{"formula": "Zr2ZnAl3", "sg": "P6_3/mmc, hexagonal", "xc": "r2SCAN+D3(BJ)-ATM+SOC", "energy of formation [eV/atom]": -0.58}
{"formula": "Ta2Zr3VN6", "sg": "P-6m2, hexagonal", "xc": "GGA-PBEsol", "energy of formation [eV/atom]": -1.49}